First-principles data

Crystal  Symmetry  System  Method  Remark  Density of states within about 0.2 eV of the Fermi level [states/eV per atom]  Energy relative to the unstrained cell [meV/atom]  Mean in-plane stress, positive in tension [GPa]
IrMn$_{3}$N  Pm$\bar{3}$m, No. 221  +0.5% biaxial strain in the (001) plane  DFT-PBEsol  doubtful  1.275  1.041  3.502